- KAuH2 in R-3m: PET-MAD-S 1.6 (machine-learned potential) (remark: doubtful: it relaxed to a cell whose proportions differ from the given one's by over 8%) formation energy -0.24 eV per atom
- CoAu2CuSn2 in Immm: DFT-PBEsol (remark: not the ground state) formation energy -0.04 eV per atom
- Sr2PtCu3 in R-3m: DFT-HSE06 formation energy -0.25 eV per atom
- Mg2Hg2SeTe3 in P-4m2: DFT-HSE06 formation energy -0.66 eV per atom
- CaLaSi2 in Pmc2_1: MACE-MPA-0 (machine-learned potential) formation energy -0.65 eV per atom
- Hf3WCN3 in Amm2: DFT-HSE06 formation energy -1.18 eV per atom
- BaCa3H4N4 in I4mm: DFT-r2SCAN formation energy -0.79 eV per atom
- Rh2GaB2 in I4/mmm: r²SCAN-L formation energy -0.30 eV per atom
- ReWCr10 in C2/m: DFT-r2SCAN (remark: doubtful) formation energy 0.08 eV per atom
- WNb3C3 in R3m: r²SCAN+SOC formation energy -0.50 eV per atom
- copper gallium diselenide in P-4m2: mBEEF formation energy -0.49 eV per atom [experiment: CuGaSe2 (I-42d): formation enthalpy -316.6 kJ/mol]
- W2Ti3C5 in P-6m2: DFT-r2SCAN formation energy -0.28 eV per atom
- ordered Sr1.5Ca0.5Zn in P4/mmm: SevenNet-0 (machine-learned potential) formation energy -0.13 eV per atom
- Hf3S5Se in R3: BEEF-vdW formation energy -1.60 eV per atom
- Ca4Au4As3P in Cm: DFT-r2SCAN (remark: doubtful) formation energy -1.00 eV per atom
- CaAuO2 in C2/m: RPA@r²SCAN (remark: doubtful: it includes the strain energy of another functional's geometry) formation energy -1.66 eV per atom
- HgZnCdSe3 in Cc: DFT-PBEsol formation energy -0.47 eV per atom
- ZrPd2Cd in Fm-3m: DFT-r2SCAN formation energy -0.62 eV per atom
- V4AuCuC2 in P-6m2: PET-MAD-S 1.6 (machine-learned potential) formation energy -0.37 eV per atom
- ordered HgSe0.8Te0.2 in R3m: DFT-r2SCAN formation energy -0.23 eV per atom
- GeSnS4 in I-4: DFT-r2SCAN formation energy -0.42 eV per atom
- Rb2CaCdF6 in Fm-3m: DFT-PBEsol formation energy -2.95 eV per atom
- Ti5Sn in Cmmm: DFT-HSE06 (remark: doubtful: it includes the strain energy of another functional's geometry) formation energy -0.20 eV per atom
- W5Pt in Cmmm: DFT-r2SCAN formation energy 0.12 eV per atom